DFT results

amorphous SiO2 on rutile SnO2(101), model's 4 Sn atoms bonded to five O in the rutile SnO2 in a stack
functional: PBEsol on HSE06 geometries
remark: atoms' shifts narrowly missed their lab check; one small model of the interface
mean initial-state Sn 3d binding-energy shift (relative to the mean line inside the rutile SnO2): 0.52 eV
lowest initial-state Sn 3d binding-energy shift (relative to the mean line inside the rutile SnO2): 0.00 eV
highest initial-state Sn 3d binding-energy shift (relative to the mean line inside the rutile SnO2): 0.77 eV